{"compound": "Sr3RuSb2O6", "space_group": "P-3m1", "method": "BLYP", "near-Fermi-level density of states (DOS, window half-width ≈ 0.4 eV) [states/eV per atom]": 0.344}
{"compound": "CoPt2", "space_group": "P-62m, no. 189", "method": "HSE06", "calculated band-gap energy [eV]": 0.00}
{"compound": "Sc4AsP2S", "space_group": "Cmmm", "method": "r2SCAN", "mean P–neighbor distance (6 nearest neighbors) [Å]": 2.665}
{"compound": "2H delafossite CuAlO2", "system": "substitutional titanium on the aluminum site (Ti_{Al}), 1 in every 18 substituted", "method": "r²SCAN+rVV10", "cell spin magnetic moment [μB]": 1, "highest spin magnetic moment among all atomic sites [μB]": 0.725}